Simulation summary

rhombohedral As8Te9 [R-3m, no. 166] by PBE+D3(BJ) -> enthalpy of formation 0.00 eV per atom
hexagonal TaSrSe2 [P-6m2, no. 187] by DFT-PBEsol -> enthalpy of formation -0.71 eV per atom